DFT results

| crystal | case | functional | remark | result |
|---|---|---|---|---|
| O vacancy in the vicinity of the a-InGa$_3$Zn$_2$O$_8$/a-Al$_2$O$_3$ interface | at a depth of 0.8 Å in amorphous InGa$_3$Zn$_2$O$_8$ from interface 2 | HSE | one site in one model; one charge is only metastable; the glass itself may hold the carrier; a lower structure may be missing; this method missed its lab check | (+2/0) charge transition level above the VBM of amorphous InGa$_3$Zn$_2$O$_8$ 3.79 eV |
| interstitial H near the interface of amorphous HfO2 on amorphous InGa3Zn2O8 | 3.8 Å into the amorphous HfO2 from interface 2, bonded to 1 O at charge +1, bonded to 3 Hf at charge -1 | HISS | one site in one model; one charge is only metastable; includes a wider rearrangement of the stack; the same calculation in HSE06 missed its lab check | (+1/-1) charge transition level above the VBM of amorphous InGa$_3$Zn$_2$O$_8$ 4.31 eV |